1. AlH2Cl adsorbed on Al-terminated γ-TiAl(110): optB88-vdW//rev-vdW-DF2 (remark: the same calculation in rev-vdW-DF2 missed its lab check on binding energies; a bond is so stretched that an adsorbate may be little more than its pieces) harmonic Gibbs free energy of adsorption at 10 Pa and 200 °C -0.74 eV, harmonic Gibbs free energy of adsorption at 10 Pa and 300 °C -0.49 eV, harmonic Gibbs free energy of adsorption at 10 Pa and 400 °C -0.23 eV
2. Si-terminated PtSi(011) slab (axes b < a < c) carrying adsorbed SiCl2I2: r2SCAN+rVV10//rev-vdW-DF2 (remark: the same calculation in rev-vdW-DF2 missed its lab check on binding energies; a pose with a barely broken bond is lower; some starts fell apart, so it may be short-lived) harmonic Gibbs free energy of adsorption at 10 Pa and 200 °C 0.70 eV, harmonic Gibbs free energy of adsorption at 10 Pa and 300 °C 0.96 eV, harmonic Gibbs free energy of adsorption at 10 Pa and 400 °C 1.22 eV